formula & space group & case & theory & calculated minimum direct energy gap [eV] \\
\hline
orthorhombic RbNa$_2$AuO$_2$ (001) surface & No. 58 & 10.1 Å film & HISS+SOC & 2.431 \\